At the r²SCAN with HSE06 band edges level, Nb_W in hexagonal ZnWN2 (space group P63/mmc) shows a (0/−) CTL above the VBM of 0.01 eV and a (0/−) CTL below the CBM of 0.95 eV.